DFT results

Co (Fm-3m), interstitial F, ferromagnetic, most stable site, F next to 4 Co / RPBE (remark: rough, from a coarse k-mesh) / defect relaxation volume 14.6 Å3